First-principles data

crystal; theory; lowest optical phonon at the zone centre (negative if imaginary) [cm⁻¹]
NiAs-type MnSe; DFT-PBE; 83.46